DFT results

| formula | symmetry | case | functional | substitution energy [eV] |
|---|---|---|---|---|
| hexagonal LiO | P63/mmc | Mg substituting for Li (site 2 of 2), 1 in 16 | r2SCAN meta-GGA | 0.1 |